Computed values

At the PET-OMAD-S (machine-learned potential) level, a neutral Sb vacancy (VSb) in Ga3PAsSb (P3m1, #156) (24-atom supercell, elemental reference states) shows a formation enthalpy of 1.95 eV.
Measurements on undoped Ta2O5 (phase not stated) find a band gap of 4.0 eV. According to LDA, Zr incorporated on the Ta sublattice (ZrTa) in Ta2O5 (Cmmm, #65) (x_Zr = 12.5%) has a calculated largest spacing between adjacent energy levels near the Fermi level of 2.307 eV and a calculated gap between the highest occupied and lowest unoccupied levels of 0.000 eV.
According to HSE06@PBE, Si substituting for B in a sheet of BN (1 in 16) has a conduction band minimum below the vacuum level of 2.54 eV.
According to r²SCAN, a neutral Sn-on-S antisite (SnS) (site 3 of 3) in a sheet of TaSn2S5Se (simulation box of 36 atoms) (remark: doubtful) has an E_vac − EF of 5.53 eV.
According to LDA, Al3InGa2P2Sb4 (C2, #5) has a conduction-band effective mass of 0.07 m_e.
At the r²SCAN level, a neutral Zn vacancy (VZn) (site 2 of 2) in Hg2ZnTe3 (P1, #1) (simulation box of 24 atoms) shows a mean outward NN displacement Δr around the defect of -0.131 Å and a maximum displacement of a host atom from its unrelaxed position of 0.226 Å.
According to GGA-PBE, Ba2PbTi3O9 (P3m1, #156) (remark: doubtful: the cell and its end members may not have kept one structure) has an energy of mixing ΔE_mix (reference states: BaTiO3 and PbTiO3, both in space group R3m) of 2.053 meV atom⁻¹.
According to GGA-PBE, Hg substituting for Al in AlVO4 (I-4m2) (1 in 5) (remark: doubtful) has a total magnetization of the cell of 0.088 μ_B and a maximum local spin moment of 0.006 μ_B.
According to PET-MAD-S 1.6 (machine-learned potential), BaSrCd4P4 (C2/m, #12) has a bulk modulus of 55 GPa.
According to GFN1-xTB (tight binding), In2AsP (P-4m2, #115) has a bulk modulus of 60 GPa.
At the GGA-PBE level, the (11-20) surface of pilsenite (Bi4Te3) (R-3m) (11.1 Å film) shows an E_vac − EF of 4.24 eV.
According to MS2, Li4Mg4AsP3 (P-43m, #215) (remark: doubtful: it includes the strain energy of another functional's geometry) has an energy of mixing ΔE_mix (reference states: LiMgP and LiMgAs, both in space group F-43m) of 2.990 meV atom⁻¹.
At the PBE+D3(BJ) level, a free-standing 2D crystal of WMoTe4 (Cm, #8) (1L nanosheet) shows an ionization energy of 4.74 eV.
At the LDA level, Pd substituting for Zn in Li2CdZnP2 (R3m) (under +2% of biaxial strain in the (0001) plane ({111} on the underlying cubic axes), 1 in 4) (remark: doubtful) shows a substitution energy E_sub of 0.46 eV.
According to GGA-PBE, YSc3InN5 (Cm) has a calculated largest spacing between adjacent energy levels near the Fermi level of 0.749 eV and a calculated gap between the highest occupied and lowest unoccupied levels of 0.749 eV.
In the lab, bulk TaN (ε, hexagonal B35) shows a band gap of 0 eV (a metal, no gap). According to r²SCAN, the (11-20) surface of theta-TaN (P-6m2) (8.9 Å film) has a calculated Eg of 0.00 eV.